Crystal & Symmetry & System & Method & Lattice volume change per dissolved copper atom [Å³] \\
\hline
rock salt zirconium(IV) carbide & Fm-3m & dilute limit of Cu doping & r2SCAN meta-GGA & 9.8 \\